DFT results

| Crystal | Space group | Functional | Remark | Electron effective mass [m_e] |
|---|---|---|---|---|
| SrSnSe2 | R-3m | DFT-r2SCAN | - | 0.24 |
| cesium silver hydride (Cs₂Ag₃H₅) | C2/m | optB88-vdW | - | 0.96 |
| K₃HF₂ | P3̄m1 | DFT (LDA) | - | 0.53 |
| cesium sodium potassium iodide (CsNaK₄I₆) | C2/m | DFT-PBEsol | - | 0.32 |
| Mg2Cd2Zn2Se3S3 | P1 | DFT (LDA) | - | 0.15 |
| AgAuCuSbS₄ | P222 | MGGAC | doubtful | 0.82 |
| Sc3Al3P2O6 | C2/m | DFT-PBEsol | doubtful | 0.62 |
| Ca₄NAsTe | Cmcm | DFT-PBEsol | - | 0.30 |
| strontium gold phosphide (Sr₂AuP) | R3m | DFT-PBEsol | - | 0.36 |
| Zn2HfSiO6 | R3 | DFT (LDA) | - | 0.37 |
| Cd₂Zn₆S₅Se₃ | P3m1 | DFT-r2SCAN | - | 0.17 |
| lead strontium sulfide (Pb₂SrS₃) | P3̄m1 | DFT-PBEsol | - | 0.22 |